G0W0@r²SCAN, before the exciton gives Mg2W3O8 (P63mc) a calculated QP gap E_g (G₀W₀, no e–h interaction) of 3.43 eV.

G0W0@r²SCAN, before the exciton gives LaGaN2 (Pbca) a calculated QP gap E_g (G₀W₀, no e–h interaction) of 3.22 eV.